MACE-MPA-0 (machine-learned potential) gives hexagonal Sr2Au2PAs [P-6m2] a G_H of 31.79 GPa, a Young's modulus (Voigt–Reuss–Hill average) of 80.25 GPa, an elastic modulus C11 of 119.4 GPa, an elastic modulus C12 of 45.80 GPa, an elastic modulus C13 of 29.77 GPa and an elastic modulus C33 of 74.93 GPa.
PET-OMAD-S (machine-learned potential) predicts that In2Ga2Al3N7 [Cm] has a G_H of 85.19 GPa, a Young's modulus (Voigt–Reuss–Hill average) of 219.1 GPa, a largest normal-mode wavenumber at the simulation cell's Brillouin-zone center of 755.0 cm-1, an energy relative to the composition-weighted average of In4Al3N7 and Ga4Al3N7 in their Imm2 forms of 9.409 meV per atom, a VRH Poisson's ratio of 0.286 and a Vickers hardness (empirical model) of 12.86 GPa.